DFT results

compound	symmetry	system	theory	remark	surface energy [J/m2]	measured
monoclinic Bi3SbSeTe5	Cm, No. 8	(0 1 0) face, 8.6-Å-thick slab	PBEsol+D3	doubtful: it includes the strain energy of another functional's geometry	0.6	-
orthorhombic IrGe	Pnma, No. 62	(0 1 0) face, 5.3-Å-thick slab	r2SCAN	-	1.7	-
fluorite CeO2	-	(1 1 1) face, 6.2-Å-thick slab	PBE	-	0.7	CeO2 (Fm-3m): mean surface energy = 0.86 J/m² (surface enthalpy, hydrated surface, averaged over facets, calorimetry on nanoparticles)
tetragonal NiRhAs	P4/nmm, No. 129	(1 0 0) face, 5.3-Å-thick slab	r2SCAN	doubtful: it includes the strain energy of another functional's geometry	1.6	-
tetragonal AuPd	P4/nmm, No. 129	(1 1 0) face, 8.1-Å-thick slab	RPBE	doubtful: it includes the strain energy of another functional's geometry	1.0	-
rhombohedral ordered Mg0.5Zn0.5Se	R-3m, No. 166	(10-10) face, 6.6-Å-thick slab	revPBE+D3(BJ)	doubtful: it includes the strain energy of another functional's geometry	1.0	-
BaSrCuO3	Imm2	(010) surface, 8.1 Å film	LDA	doubtful: it includes the strain energy of another functional's geometry	1.1	-
YSc5N6	Cmmm	(010) surface, 6.8 Å film	r2SCAN	-	1.5	-
InI	Cmcm	(010) surface, 6.2 Å film	SCAN	doubtful: it includes the strain energy of another functional's geometry	0.1	-
rhombohedral RbAsF6	R-3, No. 148	(11-20) face, 7.8-Å-thick slab	RPBE	doubtful: it includes the strain energy of another functional's geometry	0.0	-
tetragonal BiPb	P4/mmm, No. 123	(1 1 0) face, 7.5-Å-thick slab	r²SCAN+SOC	-	0.3	-
cubic CrLiCsO4	F-43m, No. 216	(1 1 0) face, 11.6-Å-thick slab	PET-OMAD-S (machine-learned potential)	-	0.2	-